zinc-blende CdTe (F-43m), Ta on Cd's site, net spin 1 μB at charge +2 and 2 μB at charge +1 | r²SCAN (remark: such barriers missed their lab check, and real ones can be far lower) | classical capture barrier from the configuration-coordinate curves (electron capture at charge +2) 0.46 eV | Marcus capture barrier (electron capture at charge +2) 0.51 eV | classical capture barrier from the configuration-coordinate curves (hole capture at charge +1) 0.01 eV | Marcus capture barrier (hole capture at charge +1) 0.01 eV
bare β-Si₃N₄ (0001) surface, surface N atom (bonded to H and 2 Si; 0.3 Å below the adsorbate-free surface's top heavy atom) beside reacted Pt(MeCp)Me3 (split into C9H15Pt (on N and Si) and H (on N)), coverage 0.67 × 10¹⁴ cm⁻² | r²SCAN on r²SCAN+rVV10 geometries (remark: the surface is metastable, as it has a lower form; other products may be lower) | Bader charge of N (ground state) -1.96 e | Bader charge of N (with the core hole, counting its charge) -1.53 e
N₂H₄(ad) → NH₂NH(ad) + H(ad) on Cp/Mo(321) (Cp precoverage 2.4 × 10¹⁴ cm⁻²), simulation cell of 1.67 nm² in the surface plane | r²SCAN+rVV10//rev-vdW-DF2 (remark: not checked against measurements; the layer has a lower arrangement that the search missed) | reaction energy (each species adsorbed separately) -0.96 eV
GaAlSb2 (P-4m2), Sr on Ga's site, an ordered alloy | DD-RSH-CAM | distance from the Sr atom to its nearest neighbour, Sb (charge 0) 3.06 Å | displacement of the Sr atom from the lattice site (charge 0) 0.91 Å | distance from the Sr atom to its nearest neighbour, Sb (charge -1) 3.08 Å | displacement of the Sr atom from the lattice site (charge -1) 1.02 Å
2H-WSe₂, N_Se, 2H polytype, at the measured lattice, charge 0, C3v symmetry, local vibrational mode: the 3rd highest of 3, mostly of atoms other than the defect's N, in a phonon gap | HSE (remark: its lab check passed, but had no case like this) | harmonic wavenumber 162 cm-1
reaction Ni(dmap)2* → Ni(CH3N(CH3)CH2C(CH3)O)(dmap)* + H* on Ni/Si-terminated NiSi(111) precovered with 3.9 CH3 per nm², 1.54 nm² cell, dmap: 1-dimethylamino-2-propoxide | rev-vdW-DF2 (remark: the barrier may be far too high, as the path may not begin at the reactant's lowest pose; the layer rearranges into a higher form than its reference, and a lower one may exist) | C-H distance in the transition state (breaking bond) 3.15 Å | magnitude of the transition state's imaginary frequency (rigid slab) 703 cm-1 | net Bader charge on the adsorbate in the transition state -0.46 e | zero-point correction to the forward barrier -0.24 eV
Si₂CN₄ (No. 41), Be_C | HSE (remark: this charge state isn't settled) | distance from the Be atom to its nearest neighbour, N (charge +4) 1.74 Å | displacement of the Be atom from the lattice site (charge +4) 3.54 Å | distance from the Be atom to its nearest neighbour, N (charge +3) 1.69 Å | displacement of the Be atom from the lattice site (charge +3) 3.07 Å | distance from the Be atom to its nearest neighbour, N (charge 0) 1.47 Å | displacement of the Be atom from the lattice site (charge 0) 0.39 Å
GaN(10-10) slab whose top Ga atoms each carry one F and whose top N atoms each carry one H, recoil ejection of GaF from the surface, whole GaF group kicked along the outward surface normal, 3 Ga–N bonds to the surface, group's Ga atom 1.60 Å below the topmost atom, 0.99 nm² cell, 0 K | RPBE on r²SCAN geometries (remark: not checked against measurements) | frozen-atom removal energy (to take neutral GaF far away with every atom frozen) 5.27 eV
Al₄Sb₃As (No. 215), B_As, ordered alloy, chemical potentials referenced to the elemental phases | rev-vdW-DF2 with HSE06 band edges (remark: not checked against measurements) | formation energy with Fermi level in mid gap 2.57 eV | most stable charge with Fermi level in mid gap -2 e
V_As near the Al₂O₃/In₀.₅Ga₀.₅As(110) interface, IF 1, upper (110) In₀.₅Ga₀.₅As face against Al₂O₃, depth 5.0 Å in In₀.₅Ga₀.₅As, NN: 2 Ga, 2 In | HISS (remark: one site in one model; includes a wider rearrangement of the stack; the same calculation in HSE06 missed its lab check) | effective correlation energy U (charge 0) -0.35 eV
amorphous SiO₂ surface with 4.1 fluorine atoms per square nanometer, etch step (*O)3SiF + CH3F(g) → (*O)2SiF2 + *OCH3 (CH3F breaking the Si-O back bond), cleavage of the 1.61 Å bond of the Si initially coordinated by F at 1.56 Å and O at 1.61, 1.62 and 1.64 Å, cell area 1.45 nm² | HSE06-D3(BJ)//r²SCAN+rVV10 (remark: one edge is a state of the slab's back; one patch of a glass that a learned potential made; one site of one small amorphous model; the surface is metastable, as it has a lower form) | calculated gap of the thin slab with its surface states (before the step) 7.63 eV | highest occupied level of the slab (before the step, relative to vacuum) -9.82 eV | lowest unoccupied level of the slab (before the step, relative to vacuum) -2.19 eV
outward diffusion of F at the Nb(110) surface, 1.6 F atoms/nm², from its most stable site up to 2.15 Å deep to that on the surface | BEEF-vdW on rescaled rev-vdW-DF2 geometries (remark: not checked against measurements) | overall barrier (without zero-point energy) 0.23 eV
corundum (Al₂O₃), C_O–Zr_Al complex, charge -1, atom: Al with 1 C at 1.86 Å and 5 O at 1.88 to 2.06 Å, 1.9 Å from the defect | r²SCAN | Bader charge of Al (ground state) 2.46 e | change in the Bader charge of Al (from the perfect crystal) -0.05 e
gaseous ZnH(OEt), name: ethoxohydridozinc | binary-encounter-Bethe (BEB) theory on G0W0 levels//ωB97X-D3(BJ) (remark: not checked against measurements) | total electron-impact ionization cross section at 70 eV 10.7 Å² | total electron-impact ionization cross section at 100 eV 10.8 Å² | total electron-impact ionization cross section at 200 eV 9.24 Å² | total electron-impact ionization cross section at 500 eV 5.91 Å² | total electron-impact ionization cross section at 1000 eV 3.75 Å²
non-crystalline In–Ga–Zn oxide with [In]:[Ga]:[Zn] = 3:2:1, Zn atom (bonded to 4 O; to 5 O without the defect; 2.45 Å from the defect) at an O vacancy holding one H (charge +1; as H on metal; the missing O was bonded to 1 Ga and 3 Zn; nearest metals Ga at 1.8 Å, Zn at 2.1 Å, Zn at 2.4 Å, Zn at 2.5 Å and In at 3.2 Å) | r²SCAN (remark: not checked against measurements; a learned potential made the glass; without the cell's charged background, about 0.2 eV higher per unit of positive charge; with the core hole its sign may differ) | initial-state Zn 1s binding-energy shift (relative to its element's mean in the defect-free film) 0.13 eV | initial-state Zn 1s binding-energy shift (relative to the same atom without the defect) 0.43 eV
bare Co(0001), ordered monolayer of the thiol C18H38S (R-SH → RS* + ½ H2, R = octadecyl), 3.81 molecules per nm², 1 per cell | r²SCAN+rVV10 on rev-vdW-DF2 geometries (remark: this kind of calculation missed its lab check; such changes were mostly too negative) | change in work function on coating -1.86 eV